## tetragonal SrPbO3 (I4/mcm)
DFT (r2SCAN) results
CBM effective mass: 0.24 mₑ